DFT results

ωB97M-V//r²SCAN+rVV10 run on CHF3/hydroxylated wz-ZnO(0001) with a bridging OH coverage of 5.6 nm⁻², molecular adsorbate, areal density 0.92 nm⁻² (remark: not checked against measurements; the slab has an unscreened polarization field; a bond of the surface opens) finished: adsorption energy (negative if bound) = -0.40 eV